Simulation summary

GGA-PBE predicts that SnSe2 (P-3m1) has a ρ of 5.05 g/cm^3, a formation energy with respect to competing phases of -31 meV/atom and an atomization energy per atom of 3.15 eV per atom. In the lab, it shows a density of 6.01 g/cm³ (trigonal) and a cohesive energy of 3.03 eV per atom (heats of formation).

r²SCAN gives SrPa2O6 (C2/c) a formation enthalpy of -3.84 eV per atom.

r²SCAN predicts that Mg7O6(OH)2 (I4/mmm) has a modulus of rigidity (G) of 99 GPa and a Young's modulus E of 240 GPa.

r²SCAN predicts that RbNaRuO3 (Cmcm) has a magnetic moment of 0.00 μ_B/atom.

DFT (HSE06) gives MgCoFe4O8 (F-43m) (start: HSE06) a HSE06 generalized Kohn–Sham gap underlying the G₀W₀ calculation of 1.86 eV.

r²SCAN predicts that B3CN3 (R3m) has a ρ of 3.50 g/cm^3, a formation energy with respect to competing phases of 130 meV/atom and an atomization energy per atom of 6.85 eV per atom.

GGA-PBE predicts that LaRh2Si2 (I4/mmm) has a theoretical energy band gap of 0.00 eV.

r²SCAN predicts that RbNbF6 (Fm-3m) has a volume per atom of 26.3 Å3/atom.